Task: estimate the HSE06+D3(BJ) result for As₂SO in P1̄ (remark: doubtful: it includes the strain energy of another functional's geometry).
Answer: energy of mixing from AsS and AsO in the C2/m structure 30.96 meV/atom